DFT results

## monoclinic Ag2CuGeO4 (C2/m, #12), temperature: 300
Boltzmann equation in r²SCAN+U results
remark: without scattering by spins
mean lattice thermal conductivity in r2SCAN+U at 300 K: 14.71 W/(m K)
lattice thermal conductivity in its worst direction at 300 K by the Boltzmann equation in r2SCAN+U: 7.13 W/(m K)
ratio of the best direction's lattice thermal conductivity to the worst's at 300 K by the Boltzmann equation in r2SCAN+U: 2.81

## triclinic Gd3CuO6 (P-1, #2), temperature: 300
Boltzmann equation in r²SCAN+U results
remark: without scattering by spins
mean lattice thermal conductivity in r2SCAN+U at 300 K: 3.77 W/(m K)
lattice thermal conductivity in its worst direction at 300 K by the Boltzmann equation in r2SCAN+U: 3.13 W/(m K)
ratio of the best direction's lattice thermal conductivity to the worst's at 300 K by the Boltzmann equation in r2SCAN+U: 1.32

## cubic Mn2GeO4 (Fd-3m, #227), temperature: 300
Boltzmann equation in r²SCAN+U results
remark: without scattering by spins
mean lattice thermal conductivity in r2SCAN+U at 300 K: 11.8 W/(m K)
lattice thermal conductivity in its worst direction at 300 K by the Boltzmann equation in r2SCAN+U: 11.80 W/(m K)
ratio of the best direction's lattice thermal conductivity to the worst's at 300 K by the Boltzmann equation in r2SCAN+U: 1.00

## triclinic Pb2Cu(PO4)2 (P-1, #2), temperature: 300
Boltzmann equation in r²SCAN+U results
remark: without scattering by spins
mean lattice thermal conductivity in r2SCAN+U at 300 K: 1.33 W/(m K)
lattice thermal conductivity in its worst direction at 300 K by the Boltzmann equation in r2SCAN+U: 1.07 W/(m K)
ratio of the best direction's lattice thermal conductivity to the worst's at 300 K by the Boltzmann equation in r2SCAN+U: 1.70

## spinel MnFe2O4 (Fd-3m, #227), temperature: 300
Boltzmann equation in r²SCAN+U results
remark: without scattering by spins
mean lattice thermal conductivity in r2SCAN+U at 300 K: 17.52 W/(m K)
lattice thermal conductivity in its worst direction at 300 K by the Boltzmann equation in r2SCAN+U: 17.52 W/(m K)
ratio of the best direction's lattice thermal conductivity to the worst's at 300 K by the Boltzmann equation in r2SCAN+U: 1.00

## triclinic MgFeBr4 (P-1, #2), temperature: 300
Boltzmann equation in r²SCAN+U+rVV10 results
remark: without scattering by spins
mean lattice thermal conductivity in r2SCAN+U at 300 K: 2.67 W/(m K)
lattice thermal conductivity in its worst direction at 300 K by the Boltzmann equation in r2SCAN+U: 0.67 W/(m K)
ratio of the best direction's lattice thermal conductivity to the worst's at 300 K by the Boltzmann equation in r2SCAN+U: 5.86

## Ni7O8 (Fm-3m), temperature: 300
Boltzmann equation in r²SCAN+U results
remark: without scattering by spins
mean lattice thermal conductivity in r2SCAN+U at 300 K: 17.46 W/(m K)
lattice thermal conductivity in its worst direction at 300 K by the Boltzmann equation in r2SCAN+U: 17.46 W/(m K)
ratio of the best direction's lattice thermal conductivity to the worst's at 300 K by the Boltzmann equation in r2SCAN+U: 1.00

## orthorhombic MnCr2O8 (Pnnm, #58), temperature: 300
Boltzmann equation in r²SCAN+U results
remark: without scattering by spins
mean lattice thermal conductivity in r2SCAN+U at 300 K: 5.98 W/(m K)
lattice thermal conductivity in its worst direction at 300 K by the Boltzmann equation in r2SCAN+U: 3.40 W/(m K)
ratio of the best direction's lattice thermal conductivity to the worst's at 300 K by the Boltzmann equation in r2SCAN+U: 2.56

## tetragonal NiTiTeO6 (P42nm, #102), temperature: 300
Boltzmann equation in r²SCAN+U results
remark: without scattering by spins
mean lattice thermal conductivity in r2SCAN+U at 300 K: 15.65 W/(m K)
lattice thermal conductivity in its worst direction at 300 K by the Boltzmann equation in r2SCAN+U: 15.54 W/(m K)
ratio of the best direction's lattice thermal conductivity to the worst's at 300 K by the Boltzmann equation in r2SCAN+U: 1.01

## Li5VSi2O8 (P21), temperature: 300
Boltzmann equation in r²SCAN+U results
remark: without scattering by spins
mean lattice thermal conductivity in r2SCAN+U at 300 K: 5.26 W/(m K)
lattice thermal conductivity in its worst direction at 300 K by the Boltzmann equation in r2SCAN+U: 4.27 W/(m K)
ratio of the best direction's lattice thermal conductivity to the worst's at 300 K by the Boltzmann equation in r2SCAN+U: 1.35

## double perovskite Ba2NiMoO6, temperature: 300
Boltzmann equation in r²SCAN+U results
remark: without scattering by spins
mean lattice thermal conductivity in r2SCAN+U at 300 K: 6.59 W/(m K)
lattice thermal conductivity in its worst direction at 300 K by the Boltzmann equation in r2SCAN+U: 6.59 W/(m K)
ratio of the best direction's lattice thermal conductivity to the worst's at 300 K by the Boltzmann equation in r2SCAN+U: 1.00

## Ga4V2O9 (C2/m), temperature: 300
Boltzmann equation in r²SCAN+U results
remark: without scattering by spins
mean lattice thermal conductivity in r2SCAN+U at 300 K: 14.46 W/(m K)
lattice thermal conductivity in its worst direction at 300 K by the Boltzmann equation in r2SCAN+U: 11.96 W/(m K)
ratio of the best direction's lattice thermal conductivity to the worst's at 300 K by the Boltzmann equation in r2SCAN+U: 1.56

## orthorhombic ScCrO3 (Pnma, #62), temperature: 300
Boltzmann equation in r²SCAN+U results
remark: without scattering by spins
mean lattice thermal conductivity in r2SCAN+U at 300 K: 5.94 W/(m K)
lattice thermal conductivity in its worst direction at 300 K by the Boltzmann equation in r2SCAN+U: 5.36 W/(m K)
ratio of the best direction's lattice thermal conductivity to the worst's at 300 K by the Boltzmann equation in r2SCAN+U: 1.24

## spinel MgRh2O4 (Fd-3m, #227), temperature: 300
Boltzmann equation in r²SCAN+U results
mean lattice thermal conductivity in r2SCAN+U at 300 K: 55.97 W/(m K)
lattice thermal conductivity in its worst direction at 300 K by the Boltzmann equation in r2SCAN+U: 55.97 W/(m K)
ratio of the best direction's lattice thermal conductivity to the worst's at 300 K by the Boltzmann equation in r2SCAN+U: 1.00
mean width of the phonons, as a share of their frequency, at 300 K by the Boltzmann equation in r2SCAN+U: 0.46 %
share of the lattice thermal conductivity that is tunnelling between modes at 300 K by the Boltzmann equation in r2SCAN+U: 0.70 %

## orthorhombic BaSm2CoO5 (Imm2, #44), temperature: 300
Boltzmann equation in r²SCAN+U results
remark: without scattering by spins
mean lattice thermal conductivity in r2SCAN+U at 300 K: 2.10 W/(m K)
lattice thermal conductivity in its worst direction at 300 K by the Boltzmann equation in r2SCAN+U: 1.53 W/(m K)
ratio of the best direction's lattice thermal conductivity to the worst's at 300 K by the Boltzmann equation in r2SCAN+U: 1.80

## MgMo2O4 (Fd-3m), temperature: 300
Boltzmann equation in r²SCAN+U results
remark: without scattering by spins
mean lattice thermal conductivity in r2SCAN+U at 300 K: 17.62 W/(m K)
lattice thermal conductivity in its worst direction at 300 K by the Boltzmann equation in r2SCAN+U: 16.93 W/(m K)
ratio of the best direction's lattice thermal conductivity to the worst's at 300 K by the Boltzmann equation in r2SCAN+U: 1.12

## orthorhombic Mn2VO5 (Pnma, #62), temperature: 300
Boltzmann equation in r²SCAN+U results
remark: without scattering by spins
mean lattice thermal conductivity in r2SCAN+U at 300 K: 2.48 W/(m K)
lattice thermal conductivity in its worst direction at 300 K by the Boltzmann equation in r2SCAN+U: 2.04 W/(m K)
ratio of the best direction's lattice thermal conductivity to the worst's at 300 K by the Boltzmann equation in r2SCAN+U: 1.51

## MgFeGe2O6 (C2/c), temperature: 300
Boltzmann equation in r²SCAN+U results
remark: without scattering by spins
mean lattice thermal conductivity in r2SCAN+U at 300 K: 8.82 W/(m K)
lattice thermal conductivity in its worst direction at 300 K by the Boltzmann equation in r2SCAN+U: 6.85 W/(m K)
ratio of the best direction's lattice thermal conductivity to the worst's at 300 K by the Boltzmann equation in r2SCAN+U: 1.81

## monoclinic HfSnO4 (P2/c, #13), temperature: 300
Boltzmann equation in r²SCAN+U results
mean lattice thermal conductivity in r2SCAN+U at 300 K: 15.8 W/(m K)
lattice thermal conductivity in its worst direction at 300 K by the Boltzmann equation in r2SCAN+U: 12.33 W/(m K)
ratio of the best direction's lattice thermal conductivity to the worst's at 300 K by the Boltzmann equation in r2SCAN+U: 1.50
mean width of the phonons, as a share of their frequency, at 300 K by the Boltzmann equation in r2SCAN+U: 1.09 %
share of the lattice thermal conductivity that is tunnelling between modes at 300 K by the Boltzmann equation in r2SCAN+U: 1.94 %